DFT results

GGA-PBEsol gives the neutral Ca vacancy (VCa) in Ni₃CaO₄ (Pm3̄n) (32-site supercell) a density of electronic states g(E) within roughly 0.4 eV on either side of the Fermi level of 0.681 states/eV per atom, a spin polarization near the Fermi level of -7.20 %, a cell spin magnetic moment of 1.003 Bohr magnetons and a largest local magnetic moment (spin contribution) of 0.081 Bohr magnetons.
r2SCAN+rVV10 gives P replacing N (PN) (next to 1 Cr) in CrZr₂LaN₄ (P2₁/m) (1/16 substitution) a density of electronic states g(E) within roughly 0.4 eV on either side of the Fermi level of 0.415 states/eV per atom, a spin polarization near the Fermi level of -1.86 %, a cell spin magnetic moment of 7.966 Bohr magnetons and a largest local magnetic moment (spin contribution) of 1.900 Bohr magnetons.
GGA-PBEsol gives a neutral Pd vacancy (next to 4 Ga, 2 Mg and 6 Pd) in MgPd5Ga2 (I4/mmm) (32-atom cell) a density of electronic states g(E) within roughly 0.4 eV on either side of the Fermi level of 0.287 states/eV per atom.
OFR2 gives N replacing B (NB) in tau-Al₃Co₂₀B₆ (1/6 substitution) a density of electronic states g(E) within roughly 0.4 eV on either side of the Fermi level of 0.940 states/eV per atom, a spin polarization near the Fermi level of -40.15 %, a cell spin magnetic moment of 17.74 Bohr magnetons and a largest local magnetic moment (spin contribution) of 1.239 Bohr magnetons.
vdW-DF predicts that RhIrV₃ (Cmmm) has a density of electronic states g(E) within roughly 0.4 eV on either side of the Fermi level of 1.045 states/eV per atom.
GGA-PBEsol predicts that Mn (manganese metal) (Cmcm) has a density of electronic states g(E) within roughly 0.4 eV on either side of the Fermi level of 1.302 states/eV per atom.
r2SCAN+SOC predicts that Ga₄PtRu₃ (R3̄m) has a density of electronic states g(E) within roughly 0.4 eV on either side of the Fermi level of 0.342 states/eV per atom.
GGA-PBEsol gives MoTi₅Se₈ (P1̄) (small pair separation) a density of electronic states g(E) within roughly 0.4 eV on either side of the Fermi level of 0.558 states/eV per atom and an energy change ΔE on forming the pair from isolated defects of -0.071 eV.
GGA-PBEsol gives BaSbAs2 (C2/m) a density of electronic states g(E) within roughly 0.4 eV on either side of the Fermi level of 0.190 states/eV per atom.
HISS predicts that the neutral Si vacancy (VSi) (site 3 of 4) in Ge₅Si₄C (Cm) (30-site supercell) has a density of electronic states g(E) within roughly 0.4 eV on either side of the Fermi level of 0.225 states/eV per atom.
r2SCAN+SOC predicts that PtCuZn3 (C2/c) has a density of electronic states g(E) within roughly 0.4 eV on either side of the Fermi level of 0.281 states/eV per atom.
HSE gives a neutral Y interstitial (Yᵢ) in Y₂La₉Ca (P4/mmm) (24-site supercell) a density of electronic states g(E) within roughly 0.4 eV on either side of the Fermi level of 0.966 states/eV per atom.
rev-vdW-DF2 predicts that the neutral Si vacancy (VSi) in Sc₄Si₃ (I4̄3d) (28-site supercell) has a density of electronic states g(E) within roughly 0.4 eV on either side of the Fermi level of 0.735 states/eV per atom.
r²SCAN gives AuPdPt₂Ba₆ (R3) a density of electronic states g(E) within roughly 0.4 eV on either side of the Fermi level of 0.601 states/eV per atom.
r²SCAN predicts that Fe replacing Co (FeCo) in CoMn₃Si₄ (R3) (1/4 substitution) has a density of electronic states g(E) within roughly 0.4 eV on either side of the Fermi level of 0.460 states/eV per atom, a spin polarization near the Fermi level of -47.01 %, a cell spin magnetic moment of 26.03 Bohr magnetons and a largest local magnetic moment (spin contribution) of 2.205 Bohr magnetons.
optPBE-vdW predicts that the neutral Ti vacancy (VTi) in Al₃RuTi₂ (P6₃/mmc) (36-site supercell) has a density of electronic states g(E) within roughly 0.4 eV on either side of the Fermi level of 0.884 states/eV per atom.
r2SCAN+D3(BJ) gives CuPd₂Sr₂Ge₃ (Pm) a density of electronic states g(E) within roughly 0.4 eV on either side of the Fermi level of 0.499 states/eV per atom.
HSE predicts that Li replacing Cu (LiCu) in In₄CuAg (Cccm) (1/6 substitution) has a density of electronic states g(E) within roughly 0.4 eV on either side of the Fermi level of 0.325 states/eV per atom.
BLYP predicts that RuSnPb (Ima2) has a density of electronic states g(E) within roughly 0.4 eV on either side of the Fermi level of 0.955 states/eV per atom and a ΔE_mix vs. I4/mcm RuSn₂ and I4/mcm RuPb₂ of 14.36 meV/atom.
MS1 predicts that Cu replacing Rh (CuRh) in Co₂RhNb (P4/mmm) (1/8 substitution) (remark: doubtful: the cells may differ in a second way, such as a distortion that only some of them made, so their differences needn't come from the stated change) has a density of electronic states g(E) within roughly 0.4 eV on either side of the Fermi level of 0.630 states/eV per atom.
HSE gives neutral antisite Mg on the Pd sublattice (MgPd) in Ag₂PdMg₄ (R3̄m) (28-site supercell) a density of electronic states g(E) within roughly 0.4 eV on either side of the Fermi level of 0.279 states/eV per atom.
GGA-PBEsol gives Hf replacing Yb (HfYb) in YbH₂O₂Cl (P2₁/m) (with 25% hafnium) a density of electronic states g(E) within roughly 0.4 eV on either side of the Fermi level of 2.255 states/eV per atom.
HSE gives vanadium replacing Ta in Co₂Ta (Fd3̄m) (1/8 substitution) a density of electronic states g(E) within roughly 0.4 eV on either side of the Fermi level of 0.676 states/eV per atom, a spin polarization near the Fermi level of 3.14 %, a cell spin magnetic moment of 32.69 Bohr magnetons and a largest local magnetic moment (spin contribution) of 2.167 Bohr magnetons.
HSE predicts that Pd substituting for Bi in Y2BiO2 (I4/mmm) (1 in 5) has a density of electronic states g(E) within roughly 0.4 eV on either side of the Fermi level of 0.092 states/eV per atom.
r²SCAN gives Pt₄Th₃ (R3̄) a density of electronic states g(E) within roughly 0.4 eV on either side of the Fermi level of 0.613 states/eV per atom.
r²SCAN predicts that Re replacing Ge (ReGe) (site 2 of 2) in hexagonal iron monogermanide (1/18 substitution) has a density of electronic states g(E) within roughly 0.4 eV on either side of the Fermi level of 0.579 states/eV per atom, a spin polarization near the Fermi level of -11.17 %, a cell spin magnetic moment of 36.47 Bohr magnetons and a largest local magnetic moment (spin contribution) of 2.162 Bohr magnetons.
GGA-PBEsol predicts that In replacing Mg (InMg) (13-fold site) in Ga₂PtMg₆ (P31m) (1/36 substitution) has a density of electronic states g(E) within roughly 0.4 eV on either side of the Fermi level of 0.357 states/eV per atom.
r²SCAN predicts that K substituting for Mo in MoP (P3m1) (1 in 18) has a density of electronic states g(E) within roughly 0.4 eV on either side of the Fermi level of 0.384 states/eV per atom.
GGA-PBEsol predicts that CrTi₄Zr₂N₇ (I4/mmm) (remark: not the ground state) has a density of electronic states g(E) within roughly 0.4 eV on either side of the Fermi level of 0.408 states/eV per atom, a spin polarization near the Fermi level of -0.68 % and a largest local magnetic moment (spin contribution) of 2.070 Bohr magnetons.
HSE predicts that V₂CS (R3̄m) has a density of electronic states g(E) within roughly 0.4 eV on either side of the Fermi level of 0.471 states/eV per atom.
DFT-LDA predicts that a neutral Pt interstitial (Ptᵢ) in Au₄Pt (I4/m) (30-site supercell) has a density of electronic states g(E) within roughly 0.4 eV on either side of the Fermi level of 0.421 states/eV per atom.
GGA-PBEsol gives Zn replacing Mo (ZnMo) in Al₅Mo (R3̄c) (with 25% zinc) a density of electronic states g(E) within roughly 0.4 eV on either side of the Fermi level of 0.370 states/eV per atom.